We ran ωB97M-V/SMD//B3LYP-D4 on the HF2⁻ etching step breaking the Si-H bond of SiH-H on an edge of a ten-atom silicon cage cluster (H-capped, (100)-face-like), aqueous (3 further explicit waters, etchant at 1 mol/L, associative path) (remark: this method missed its lab check) and found that its ΔEel(separated reactants → TS1, Si–F formation + 2 H transfers) is 11.7 kJ mol⁻¹ and its electronic energy of the intermediate adduct with respect to the isolated reactants is -6.4 kJ mol⁻¹.